Simulation summary

r2SCAN+rVV10 predicts that the 151Eu Mössbauer spectrum of NaEuHgSb (space group F-43m) has an isomer shift at Eu nuclei (EuF3 standard) of -9.8 mm/s and a quadrupole coupling eQV_zz at the Eu site of 0.00 mm/s.

r2SCAN gives europium-151 Mössbauer spectra of CeEuOS2 (space group P4/nmm, No. 129) an isomer shift at Eu nuclei (EuF3 standard) of -5.7 mm/s, a quadrupole coupling eQV_zz at the Eu site of 11.23 mm/s, an EFG tensor eigenvalue V_zz for Eu of 8.93 ×10²¹ V/m² and a η of the EFG at Eu of 0.00.

r2SCAN+rVV10 gives europium-151 Mössbauer spectra of Fr2LiEuCl6 (space group Fm-3m, No. 225) an isomer shift at Eu nuclei (EuF3 standard) of 0.4 mm/s.

r2SCAN+rVV10 predicts that europium-151 Mössbauer spectra of Cs2EuNb6Br18 (space group R-3, No. 148) has an isomer shift at Eu nuclei (EuF3 standard) of -11.6 mm/s, a quadrupole coupling eQV_zz at the Eu site of -1.07 mm/s, an EFG tensor eigenvalue V_zz for Eu of -0.86 ×10²¹ V/m² and a η of the EFG at Eu of 0.00.

r2SCAN+rVV10 predicts that the 151Eu Mössbauer spectrum of EuSb2F12 (space group C2) has an isomer shift at Eu nuclei (EuF3 standard) of -13.7 mm/s, a quadrupole coupling eQV_zz at the Eu site of -4.02 mm/s, an EFG tensor eigenvalue V_zz for Eu of -3.20 ×10²¹ V/m² and a η of the EFG at Eu of 0.36.

r2SCAN+rVV10 predicts that the 151Eu Mössbauer spectrum of EuBi2 (space group I41/amd) has an isomer shift at Eu nuclei (EuF3 standard) of -10.3 mm/s, a quadrupole coupling eQV_zz at the Eu site of -1.76 mm/s, an EFG tensor eigenvalue V_zz for Eu of -1.40 ×10²¹ V/m² and a η of the EFG at Eu of 0.92.

r2SCAN gives europium-151 Mössbauer spectra of Eu(SO4)Cl (space group P21/c, No. 14) an isomer shift at Eu nuclei (EuF3 standard) of -1.4 mm/s.

r2SCAN gives europium-151 Mössbauer spectra of LaEu2Pt3Pb3 (space group Amm2, No. 38) an isomer shift at Eu nuclei (EuF3 standard) of -7.8 mm/s, a quadrupole coupling eQV_zz at the Eu site of 4.06 mm/s, an EFG tensor eigenvalue V_zz for Eu of 3.23 ×10²¹ V/m² and a η of the EFG at Eu of 0.57.